Calculated properties

monoclinic hafnium oxide [No. 14], Te_O center, on O bonded to 3 Hf at 2.08 Å on average, magnetization 1 μB per cell at charge +3 and 0 μB per cell at charge +2, not the lowest-energy form at charge +3 by HISS (remark: it has rearranged away from the named sites; one charge is never the lowest (negative U); such values missed their lab check) => emission linewidth at 0 K for electron capture by the +3 charge state 0.54 eV